crystal  case  theory  remark  ¹¹⁵In quadrupolar coupling constant C_Q [MHz]  EFG tensor asymmetry
a-InGaZnO4 cooled at a rate of 270 × 10¹² K/s  In atom (bonded to 6 O; 3.22 Å from the defect) at an O vacancy holding one H (charge -1; as H on metal; the missing O was bonded to 1 In, 1 Ga and 1 Zn; nearest metals Zn at 1.5 Å, Ga at 2.0 Å, In at 2.8 Å, In at 3.2 Å and Ga at 3.3 Å)  r2SCAN meta-GGA  such values missed their lab check, which had only other elements; a learned potential made the glass; it may ionize in a larger cell; metals trap two of the electrons, and in HSE06 such forms are almost never as stable as charge +1  168  0.08